First-principles data

Crystal; Symmetry; System; Functional; Remark; IP [eV]
ordered MgS0.5Te0.5; R3m; (11-20)-oriented surface, film 6.4 angstroms in thickness; r²SCAN+D4+SOC; -; 5.7
Cu2AlBSe4; I-4; (1 0 0)-oriented surface, film 5.4 angstroms in thickness; r2SCAN meta-GGA; doubtful: the cells may differ in a second way, such as a distortion that only some of them made, so their differences needn't come from the stated change; 5.8
Mg2Cd2Se3Te; R3m; (11-20)-oriented surface, film 10.8 angstroms in thickness; DFT (PBEsol); -; 5.5
MgCdZnTe3; Imm2; (0 1 0)-oriented surface, film 11.2 angstroms in thickness; r²SCAN+rVV10; -; 5.6
RbSbO2; C2/c; (0 0 1)-oriented surface, film 4.7 angstroms in thickness; DFT (PBEsol); -; 4.4
copper germanium selenide (Cu2GeSe3); Cmc21; (1 1 0)-oriented surface, film 11.7 angstroms in thickness; r²SCAN+D3(BJ)-ATM; -; 5.0
SnGe3S2Se2; R3m; (11-20) surface, 5.9 Å film; HSEsol; -; 4.9
Ag2GeTe3; Cc; (0 1 0)-oriented surface, film 13.3 angstroms in thickness; HSEsol+SOC; -; 5.3
RbCl2F; P4/mmm; (1 1 0)-oriented surface, film 11.2 angstroms in thickness; HSE06 hybrid DFT; -; 7.3
Li2PbF6; P-31m; (11-20) surface, 7.6 Å film; DFT (PBEsol); -; 7.8
KInSbH; R3m; (11-20) surface, 9.1 Å film; r²SCAN+D3(BJ); -; 4.2
Hg2Zn3Se2Te3; R3m; (11-20)-oriented surface, film 4.3 angstroms in thickness; HISS; -; 6.2
Rb3Na2AuSb2; R-3m; (11-20)-oriented surface, film 11.5 angstroms in thickness; DFT (PBEsol); -; 2.7
Sn3PtS8; P2/m; two-dimensional crystal, 1 ML; MS-PBEl; -; 6.5
Sc2InAlN4; P4mm; (110) surface, 6.7 Å film; HSE06 hybrid DFT; -; 4.3
TiGa2F8; C2/m; (0 1 0)-oriented surface, film 3.4 angstroms in thickness; DFT (PBEsol); -; 7.6